TiWCo₉Cu in R3m, rhombohedral | EAM (force field) | isotropic shear modulus μ (Hill approximation): 24.29 GPa | isotropic Young's modulus in the Voigt–Reuss–Hill (VRH) scheme: 69.45 GPa | C11: 200.6 GPa | C12: 188.5 GPa | C13: 100.5 GPa | C33: 299.6 GPa
NaMnAsO₄ in I-4, tetragonal | SevenNet-0 (machine-learned potential) | isotropic shear modulus μ (Hill approximation): 15.38 GPa | isotropic Young's modulus in the Voigt–Reuss–Hill (VRH) scheme: 40.31 GPa | C11: 52.31 GPa | C12: 25.96 GPa | C13: 28.92 GPa | C33: 47.22 GPa
InPbSb in R3m, rhombohedral | PET-OMAD-S (machine-learned potential) | isotropic shear modulus μ (Hill approximation): 13.73 GPa | isotropic Young's modulus in the Voigt–Reuss–Hill (VRH) scheme: 36.52 GPa | C11: 47.92 GPa | C12: 28.43 GPa | C13: 29.83 GPa | C33: 50.71 GPa
FeCo₂Ir₂ZnGa₂ in Fmm2, orthorhombic | MACE-MPA-0 (machine-learned potential) | isotropic shear modulus μ (Hill approximation): 77.04 GPa | isotropic Young's modulus in the Voigt–Reuss–Hill (VRH) scheme: 204.0 GPa | maximum zone-centre phonon frequency ω_max of the modelled cell: 232.0 cm^-1 | ΔE relative to the P4mm configuration: -1.971 meV per atom | polycrystalline Poisson's ratio ν (Hill average): 0.324 | polycrystalline longitudinal sound velocity: 4.942 km s⁻¹
Pb2LaTaO6 in R-3 | SOGGA | isotropic shear modulus μ (Hill approximation): 41.23 GPa | isotropic Young's modulus in the Voigt–Reuss–Hill (VRH) scheme: 109.5 GPa | C11: 177.2 GPa | C12: 104.5 GPa | C13: 68.47 GPa
Cd3Zn3SSe5 in Cm | Stillinger-Weber (force field) | isotropic shear modulus μ (Hill approximation): 32.15 GPa | isotropic Young's modulus in the Voigt–Reuss–Hill (VRH) scheme: 82.23 GPa | polycrystalline Poisson's ratio ν (Hill average): 0.279 | polycrystalline longitudinal sound velocity: 4.411 km s⁻¹ | v_t (polycrystal): 2.443 km s⁻¹ | θ_D^el: 278.4 K
TaMnIr₆ in P4/mmm, tetragonal | MACE-MPA-0 (machine-learned potential) | isotropic shear modulus μ (Hill approximation): 195.7 GPa | isotropic Young's modulus in the Voigt–Reuss–Hill (VRH) scheme: 490.6 GPa | C11: 626.4 GPa | C12: 150.7 GPa | C13: 226.3 GPa | C33: 521.7 GPa
AgAl3P2Se2 in P-4m2 | PET-OMat-S (machine-learned potential) | isotropic shear modulus μ (Hill approximation): 28.85 GPa | isotropic Young's modulus in the Voigt–Reuss–Hill (VRH) scheme: 75.29 GPa | C11: 111.9 GPa | C12: 28.98 GPa | C13: 50.26 GPa | C33: 96.66 GPa
Fe₄CoIn₅ in P4/mmm, tetragonal | SevenNet-l3i5 (machine-learned potential) | isotropic shear modulus μ (Hill approximation): 26.78 GPa | isotropic Young's modulus in the Voigt–Reuss–Hill (VRH) scheme: 75.66 GPa | C11: 155.0 GPa | C12: 143.9 GPa | C13: 140.0 GPa | C33: 145.3 GPa
Na₂PdCl₆ in R-3, rhombohedral | PET-MAD-S 1.6+D3(BJ) (machine-learned potential) | isotropic shear modulus μ (Hill approximation): 10.90 GPa | isotropic Young's modulus in the Voigt–Reuss–Hill (VRH) scheme: 27.68 GPa | C11: 41.42 GPa | C12: 14.82 GPa | C13: 11.96 GPa | C33: 25.69 GPa
KNaSr₂Cl₆ in R3, rhombohedral | PET-OMAD-S (machine-learned potential) | isotropic shear modulus μ (Hill approximation): 7.26 GPa | isotropic Young's modulus in the Voigt–Reuss–Hill (VRH) scheme: 19.59 GPa | C11: 32.67 GPa | C12: 19.05 GPa | C13: 17.25 GPa | C33: 24.29 GPa
Cr₃W₆Ta₂ in C2/m, monoclinic | PET-OMat-S (machine-learned potential) | isotropic shear modulus μ (Hill approximation): 102.3 GPa | isotropic Young's modulus in the Voigt–Reuss–Hill (VRH) scheme: 270.4 GPa | polycrystalline Poisson's ratio ν (Hill average): 0.321 | polycrystalline longitudinal sound velocity: 4.945 km s⁻¹ | v_t (polycrystal): 2.538 km s⁻¹ | θ_D^el: 340.1 K
anatase (TiO₂) | DFT (r2SCAN) | isotropic shear modulus μ (Hill approximation): 63.08 GPa | isotropic Young's modulus in the Voigt–Reuss–Hill (VRH) scheme: 171.0 GPa | relative energy E_rel (reference: Pbcn structure): -6.96 meV per atom | polycrystalline Poisson's ratio ν (Hill average): 0.355 | polycrystalline longitudinal sound velocity: 8.538 km s⁻¹ [measured: TiO2 (phase not stated): longitudinal speed of sound = 9.15 km/s (298 K); TiO2 (rutile, P42/mnm): shear modulus = 113.6 GPa (298 K), Young's modulus = 282 GPa (polycrystal, 298 K), Poisson's ratio = 0.28]
CdHgZn₂S₄ in I-42m, tetragonal | PET-MAD-S 1.6 (machine-learned potential) | isotropic shear modulus μ (Hill approximation): 21.74 GPa | isotropic Young's modulus in the Voigt–Reuss–Hill (VRH) scheme: 58.75 GPa | C11: 81.13 GPa | C12: 55.87 GPa | C13: 58.12 GPa | C33: 86.19 GPa
CdCoC₄N₄Se₄ in I-4, tetragonal | MACE-MPA-0 (machine-learned potential) (remark: doubtful: it relaxed to a cell whose proportions differ from the given one's by over 8%) | isotropic shear modulus μ (Hill approximation): 2.69 GPa | isotropic Young's modulus in the Voigt–Reuss–Hill (VRH) scheme: 6.48 GPa | C11: 18.59 GPa | C12: -0.58 GPa | C13: 2.16 GPa | C33: 2.17 GPa
Sn10SSeTe8 in C2/m | PET-OMat-S (machine-learned potential) | isotropic shear modulus μ (Hill approximation): 20.02 GPa | isotropic Young's modulus in the Voigt–Reuss–Hill (VRH) scheme: 50.83 GPa | polycrystalline Poisson's ratio ν (Hill average): 0.270 | polycrystalline longitudinal sound velocity: 3.230 km s⁻¹ | v_t (polycrystal): 1.814 km s⁻¹ | θ_D^el: 190.0 K
IrNi₅ in Cmmm, orthorhombic | SevenNet-0 (machine-learned potential) | isotropic shear modulus μ (Hill approximation): 70.41 GPa | isotropic Young's modulus in the Voigt–Reuss–Hill (VRH) scheme: 192.5 GPa | polycrystalline Poisson's ratio ν (Hill average): 0.367 | polycrystalline longitudinal sound velocity: 5.348 km s⁻¹ | v_t (polycrystal): 2.453 km s⁻¹ | θ_D^el: 364.7 K
CaCoC in P4/nmm, tetragonal | PET-OMat-S (machine-learned potential) | isotropic shear modulus μ (Hill approximation): 49.31 GPa | isotropic Young's modulus in the Voigt–Reuss–Hill (VRH) scheme: 119.6 GPa | C11: 223.8 GPa | C12: 74.38 GPa | C13: 23.04 GPa | C33: 65.96 GPa
Mg₂Y₂MnS₆ in C2/m, monoclinic | MACE-MPA-0 (machine-learned potential) | isotropic shear modulus μ (Hill approximation): 31.26 GPa | isotropic Young's modulus in the Voigt–Reuss–Hill (VRH) scheme: 78.35 GPa | polycrystalline Poisson's ratio ν (Hill average): 0.253 | polycrystalline longitudinal sound velocity: 5.311 km s⁻¹ | v_t (polycrystal): 3.053 km s⁻¹ | θ_D^el: 364.1 K
La4SbP2Se in P2/m | MACE-MPA-0 (machine-learned potential) | isotropic shear modulus μ (Hill approximation): 39.02 GPa | isotropic Young's modulus in the Voigt–Reuss–Hill (VRH) scheme: 97.31 GPa | polycrystalline Poisson's ratio ν (Hill average): 0.247 | polycrystalline longitudinal sound velocity: 4.502 km s⁻¹ | v_t (polycrystal): 2.611 km s⁻¹ | θ_D^el: 278.6 K
PdPtCu₂O₄ in P2/m, monoclinic | MACE-MPA-0 (machine-learned potential) | isotropic shear modulus μ (Hill approximation): 29.21 GPa | isotropic Young's modulus in the Voigt–Reuss–Hill (VRH) scheme: 81.00 GPa | polycrystalline Poisson's ratio ν (Hill average): 0.387 | polycrystalline longitudinal sound velocity: 4.209 km s⁻¹ | v_t (polycrystal): 1.809 km s⁻¹ | θ_D^el: 270.0 K
RbCaSbBr₆ in P312, trigonal | DFT (r2SCAN) | isotropic shear modulus μ (Hill approximation): 4.54 GPa | isotropic Young's modulus in the Voigt–Reuss–Hill (VRH) scheme: 12.04 GPa | C11: 24.79 GPa | C12: 14.36 GPa | C13: 8.73 GPa
MnRu5Si4 in P4/mmm | SevenNet-0 (machine-learned potential) (remark: not the ground state) | isotropic shear modulus μ (Hill approximation): 62.38 GPa | isotropic Young's modulus in the Voigt–Reuss–Hill (VRH) scheme: 173.2 GPa | C11: 345.0 GPa | C12: 203.9 GPa | C13: 221.3 GPa | C33: 352.1 GPa
CsZnIrCl6 in P312 | SevenNet-l3i5+D3(BJ) (machine-learned potential) | isotropic shear modulus μ (Hill approximation): 7.66 GPa | isotropic Young's modulus in the Voigt–Reuss–Hill (VRH) scheme: 20.79 GPa | C11: 43.56 GPa | C12: 20.90 GPa | C13: 16.33 GPa | C33: 30.33 GPa
In₅P₂N₂Sb in C2, monoclinic | MACE-MPA-0 (machine-learned potential) | isotropic shear modulus μ (Hill approximation): 25.94 GPa | isotropic Young's modulus in the Voigt–Reuss–Hill (VRH) scheme: 69.53 GPa | polycrystalline Poisson's ratio ν (Hill average): 0.340 | estimated Vickers hardness (empirical correlation): 3.917 GPa | polycrystalline longitudinal sound velocity: 4.337 km s⁻¹ | v_t (polycrystal): 2.135 km s⁻¹
Ta₂Pt₉Ni in P4/mmm, tetragonal | DFT (r2SCAN) (remark: doubtful) | isotropic shear modulus μ (Hill approximation): 104.0 GPa | isotropic Young's modulus in the Voigt–Reuss–Hill (VRH) scheme: 274.8 GPa | C11: 359.8 GPa | C12: 205.6 GPa | C13: 206.2 GPa | C33: 346.4 GPa
Cs₄RbAgO₂Se in P4/mmm, tetragonal | SevenNet-l3i5 (machine-learned potential) | isotropic shear modulus μ (Hill approximation): 6.76 GPa | isotropic Young's modulus in the Voigt–Reuss–Hill (VRH) scheme: 18.18 GPa | C11: 32.35 GPa | C12: 8.70 GPa | C13: 12.22 GPa | C33: 50.29 GPa
Mg2Hg5STe6 in Cm | PET-MAD-S 1.6 (machine-learned potential) | isotropic shear modulus μ (Hill approximation): 13.02 GPa | isotropic Young's modulus in the Voigt–Reuss–Hill (VRH) scheme: 35.18 GPa | polycrystalline Poisson's ratio ν (Hill average): 0.351 | polycrystalline longitudinal sound velocity: 2.943 km s⁻¹ | v_t (polycrystal): 1.409 km s⁻¹ | θ_D^el: 146.4 K
FeRu6Zn in P4/mmm | MACE-MPA-0 (machine-learned potential) | isotropic shear modulus μ (Hill approximation): 99.13 GPa | isotropic Young's modulus in the Voigt–Reuss–Hill (VRH) scheme: 262.2 GPa | C11: 339.9 GPa | C12: 198.9 GPa | C13: 202.6 GPa | C33: 325.5 GPa
Al₅As₄P in I-4, tetragonal | PET-OMAD-S (machine-learned potential) | isotropic shear modulus μ (Hill approximation): 37.35 GPa | isotropic Young's modulus in the Voigt–Reuss–Hill (VRH) scheme: 95.18 GPa | C11: 112.3 GPa | C12: 44.74 GPa | C13: 53.67 GPa | C33: 103.3 GPa
CaBi₂ZrO₆ in R3, rhombohedral | MACE-MPA-0+D3(BJ) (machine-learned potential) | isotropic shear modulus μ (Hill approximation): 34.57 GPa | isotropic Young's modulus in the Voigt–Reuss–Hill (VRH) scheme: 92.60 GPa | C11: 172.3 GPa | C12: 111.4 GPa | C13: 56.77 GPa | C33: 114.1 GPa
Hg₃MgSTe₃ in R3m, rhombohedral | SG4 | isotropic shear modulus μ (Hill approximation): 11.77 GPa | isotropic Young's modulus in the Voigt–Reuss–Hill (VRH) scheme: 32.28 GPa | C11: 61.89 GPa | C12: 34.05 GPa | C13: 29.64 GPa | C33: 67.68 GPa